DFT results

formula	case	method	remark	result
amorphous InGaZnO4 network	reaction Zn-O + H2O → Zn-OH + H-O of one molecule with one Zn-O bond, one reaction site chosen for a low transition state: 1.97 Å bond, attacked Zn 4-fold coordinated by O, leaving O linked to 2 Zn and 2 In, making angles of 84°, 113° and 166° with the bond	rev-vdW-DF2 on r²SCAN+rVV10 geometries	not checked against measurements; a learned potential made the glass; other bonds change too; the search is unsure in glasses with a metal	relative energy ΔE of the reactant complex (free gas + empty glass = 0) -0.20 eV
Ru(0001) (clean) vs. a-Ta2O5 (4.7 OH nm⁻²)	initial uptake of bis(cyclopentadienyl)ruthenium with no inhibitor, partial pressure of the precursor: 10 Pa	transition-state theory on rev-vdW-DF2//r²SCAN+rVV10 (no better than guessing on published processes)	this method missed its lab check on sticking probabilities; first steps on ideal surfaces, not a film's selectivity; one patch of a glass that a learned potential made; the slab has a lower form; this approach missed its lab check on selectivity; uptake on Ru(0001) may be too high	log10 of the Ru(0001)/Ta2O5 uptake rate ratio at 150 °C 14.7; log10 of the Ru(0001)/Ta2O5 uptake rate ratio at 250 °C 11.8; log10 of the Ru(0001)/Ta2O5 uptake rate ratio at 350 °C 9.9
amorphous organosilicate dielectric (SiCOH) containing one -CH3 group per silicon atom (simulated as Si22C22O33H66)	one HCl molecule, most favorable site in one cell, center to nearest glass atom 2.17 Å before insertion, shortest contact after insertion 1.88 Å for H–O	PBE0-D3(BJ) on r²SCAN+rVV10 geometries	not checked against measurements; the glass is a bond-switching model	solution energy (relative to the free gas, negative if bound) -0.33 eV
gas-phase dissociation SiPhCl2⁺ → SiPhCl + Cl⁺	-	ωB97M-V//ωB97X-D3(BJ)	not checked against measurements	dissociation energy D_0 9.43 eV
amorphous ZrO2 between TiN(001) electrodes	Zr atom (bonded to 5 O at 1.97 to 2.20 Å; 3.4 Å into the amorphous ZrO2 from the electrode's outer plane) in a stack	r²SCAN	one small model of the interface; the stack has a lower, rebuilt form	ground-state net Bader charge on the zirconium atom 2.62 e; electron gain on the core-hole atom in bands within about 1 eV of the Fermi level 0.79
gaseous tris(N,N'-diisopropylformamidinato)indium (In(iPr-fmd)3)	C atom (bonded to 3 H and C; one of 12 alike), isolated molecule	r²SCAN ΔSCF on r²SCAN+rVV10 geometries	its lab check passed, but lacked some of these elements	C 1s binding energy (referenced to the vacuum level, calibrated to one measured line) 289.81 eV; ΔE_B(C 1s) relative to C bound to 4 H in CH4(g) -1.03 eV; initial-state contribution to the C 1s core-level shift relative to C bonded to 4 H in gas-phase CH4 0.00 eV; final-state component ΔE_final of the C 1s shift from C bonded to 4 H in CH4 gas -1.03 eV
anosovite-type tritantalum pentanitride	germanium at the tantalum position (GeTa), 8f site, 6-fold N coordination, ⟨d⟩ = 2.09 Å	HSE06	this charge state isn't settled	nearest-neighbor Ge-N distance (charge state +3) 1.90 angstrom; Ge dopant offset from the lattice site at q = +3 0.29 angstrom; nearest-neighbor Ge-N distance (charge state +2) 1.88 angstrom; Ge dopant offset from the lattice site at q = +2 0.30 angstrom; nearest-neighbor Ge-N distance (charge state -1) 1.85 angstrom; Ge dopant offset from the lattice site at q = -1 0.14 angstrom
reaction of Rh(acac)3* with O* on Rh(211) to give Rh(CH3C(O)CHC(CH2)O)(acac)2* and OH*	acac: acetylacetonate	harmonic transition-state theory on rev-vdW-DF2	this method missed its lab check on barriers	log10 of the forward rate coefficient in s⁻¹ per surface site at 200 °C, for unit coverages of the reactants 2.5; log10 of the forward rate coefficient in s⁻¹ per surface site at 300 °C, for unit coverages of the reactants 4.1; log10 of the forward rate coefficient in s⁻¹ per surface site at 400 °C, for unit coverages of the reactants 5.2; 300 °C reverse rate constant per site at unit coverages, log10(k/s⁻¹) -12.1